DFT results

harmonic transition-state theory on r2SCAN+rVV10//rev-vdW-DF2 run on reaction (CH₃)₃CNH₂* → CH₃C(CH₂)(CH₃)NH₂* + H* on Ru(0001) precovered with 1.3 DMPD per nm², 1.59 nm² cell, dmpd: 2,4-dimethylpentadienyl (remark: the same calculation in rev-vdW-DF2 missed its lab check on clean surfaces' barriers; may be too fast, as any rise to the separated fragments isn't counted) finished: log10(k_f/s⁻¹) at 200 °C = 7.2, log10(k_f/s⁻¹) at 300 °C = 8.1, log10(k_f/s⁻¹) at 400 °C = 8.7